{"compound": "cubic Cu", "space_group": "Fm-3m, No. 225", "system": "Zn-F complex formed by replacing two Cu atoms with one Zn and one F, 108-site cell, d_pair = 2.64 Å, site-to-site distance 2.53 Å, 2 host neighbors in common", "method": "PBEsol on rescaled r2SCAN geometries", "remark": "the same calculation in r2SCAN missed its lab check on indium's pairs in Cu and Ag", "binding energy (positive if they attract) [eV]": 0.090}